formula	symmetry	system	functional	remark	result	measured
H2K2Te	C2/c	-	r2SCAN meta-GGA	-	average volume per atom 27.5 A^3/atom	-
Fe2Mn2Ni3	R3m	at 5 GPa	GGA-PBEsol	-	net magnetization 0.43 μB per atom	-
Au2CdS4Sn	Pmn2_1	-	GGA-PBEsol	-	calculated direct band gap 0.647 eV	-
Bi2GaSn	Fm-3m	-	DFT-LDA	-	N(E) within ~0.2 eV of E_F 0.611 states/eV per atom	-
Co3Ni	R-3m	-3% biaxial strain in the (0001) plane	DFT-LDA	-	net magnetization 1.28 μB per atom	-
zircon gadolinium vanadate	-	+1.5% biaxial strain in the (100) plane	HSE06 hybrid DFT	-	calculated VBM–CBM gap 4.39 eV	-
DyNiRu	Imma	-3.6% biaxial strain in the (100) plane, other dimensions held	PET-OMat-S (machine-learned potential)	-	strain energy per atom 42.86 meV/atom; average of the two in-plane principal stresses (tension taken as positive) -12.80 GPa	-
CoNi7	Fm-3m	-1.5% biaxial strain in the (001) plane, other dimensions held	MVS	-	net magnetization 0.90 μB per atom	-
Ba2CuPt	R3m	-0.75% biaxial strain in the (0001) plane	r2SCAN meta-GGA	-	average volume per atom 36.6 A^3/atom	-
CoLi2Mn	P4/mmm	-	HSE06 hybrid DFT	-	calculated VBM–CBM gap 0.00 eV	-
MgScSn6	P4/mmm	-	DFT-LDA	-	calculated VBM–CBM gap 0.00 eV	-
Mg3Te4Y	Cmmm	-	r2SCAN meta-GGA	-	d_max from Te to its first coordination shell 3.090 Å	-
C8H18As2O4	C2/m	at 2 GPa	DFT-LDA	-	calculated direct band gap 3.971 eV	-
C2H7N3S2	P-1	at 3 GPa	rVV10	doubtful: the cell may not be fully relaxed	calculated direct band gap 1.300 eV	-
Cr3Hf2N6Nb	P3m1	at 5 GPa	GGA-PBEsol	-	average volume per atom 9.6 A^3/atom	-
NbPd6Cu	Amm2	-	r2SCAN meta-GGA	-	formation energy from the elements -0.30 eV per atom	-
SnSi4	I41/amd	on the lattice of GeSi4	r2SCAN meta-GGA	-	calculated VBM–CBM gap 0.19 eV	-
A15 NiV3	-	-2% uniaxial strain along [111]	r2SCAN meta-GGA	-	unit-cell parameter a 4.631 Å; density ρ 7.075 g/cm³; average nearest-neighbour interatomic distance 2.380 Å; smallest first-neighbour distance of nickel 2.572 Å; d_max from Ni to its first coordination shell 2.606 Å; mean lateral strain ε_lat 0.674 %	unstrained NiV3 (A15, Pm-3n): a = 4.71 Å
O	Cmcm	started as P-1	RPA@r2SCAN	doubtful: it includes the strain energy of another functional's geometry	relative energy vs. the Cmcm polymorph -0.12 meV/atom	-
AgCo2GaTe4	I-42m	-	GGA-PBEsol	not the ground state; doubtful	average volume per atom 25.4 A^3/atom	-
S2Se4Ti2W	P3m1	-	HSE06+D3(BJ)	doubtful: it includes the strain energy of another functional's geometry	formation energy from the elements -1.01 eV per atom	-
Cu2Se3Si	Cc	-2.4% biaxial strain in the (010) plane, other dimensions held	HSE06 hybrid DFT	-	calculated direct band gap 1.671 eV; hole effective mass (harmonic mean over directions) 0.344 m0	-
C14H24N2NiO15P4	C2/c	-	HSE06 hybrid DFT	-	highest spin magnetic moment among all atomic sites 1.741 μB	-
AsGa3PSb	P3m1	-	GGA-PBEsol	-	calculated VBM–CBM gap 0.00 eV	-
Mg3HgS3Se	Amm2	on the lattice of Cd3HgS3Se	PET-OMat-S (machine-learned potential)	-	G_VRH 17.92 GPa; polycrystalline Young's modulus (Hill) 45.64 GPa; Poisson's ratio (Hill) 0.274; polycrystalline longitudinal sound velocity 4.104 km s⁻¹; transverse sound velocity v_t of the polycrystalline aggregate 2.291 km s⁻¹; elastic Debye temperature θ_D 252.2 K	-
FeO3Ti	R-3c	-	DFT-LDA	not the ground state	net magnetization 0.76 μB per atom	-
Br5Cs2IMo	I4mm	-2.25% biaxial strain in the (001) plane	HSE06 hybrid DFT	-	net magnetization 0.22 μB per atom	-
Ga2STe	P6_3mc	-	HSE06+D3	-	calculated VBM–CBM gap 1.44 eV	-
MgZnO2	Cm	-0.8% biaxial strain in the (001) plane	r2SCAN meta-GGA	-	average volume per atom 11.7 A^3/atom	-
Cs2HgTe2	C2/m	-	HSE06 hybrid DFT	-	calculated VBM–CBM gap 2.25 eV	-
lime (calcium oxide)	-	-1.2% biaxial strain in the (110) plane	GLLB-SC	-	calculated VBM–CBM gap 7.23 eV	unstrained CaO (rocksalt, Fm-3m): band gap 6.9 eV
BaMgS2	Pmmn	-	GGA-PBEsol	-	average volume per atom 24.7 A^3/atom	-